First-principles data

(2×1) reconstruction of clean Si(001), band of the wag of SiH2 bonded to C and Ge (mixed with the rock of CH3 bonded to Si; one mode per cell) at the reacting site after the step SiH3CH3(g) → SiH2CH3* + H* (at neighbouring atoms of two dimers in one row (bare Si and bare Ge)), slab model with a cell area of 2.4 nm²
functional: r2SCAN+rVV10
remark: the product may have lower forms
relative weight of the specified vibration in the band: 45 %

amorphous SiO2 with 4.1 OH per nm², band of the rock of CH3 bonded to N (mixed with the antisymmetric deformation of CH3 bonded to N; the highest in wavenumber of 4 such; one mode per cell) at the reacting site after the step O-H* + O-Hf(C5H5)(NMe2)2* → (O)2Hf(C5H5)(NMe2)* + HNMe2 (earlier: HfCp(NMe2)3 binds at O-H and loses NMe2 as HNMe2), 1.5 nm² cell
functional: r2SCAN+rVV10
remark: one small patch, and a learned potential made the glass; the product may have lower forms
relative weight of the specified vibration in the band: 72 %

β-Si3N4(0001) covered with NH2 (6.0 nm⁻²) and NH (6.0 nm⁻²), band of the twist of CH2 bonded to two C (one mode per cell) at the reacting site after the step N-H* + Si(nPr)Cl3 → N-Si(nPr)Cl2* + HCl, slab model with a cell area of 1.5 nm²
functional: r2SCAN+rVV10
remark: the product may have lower forms
relative weight of the specified vibration in the band: 71 %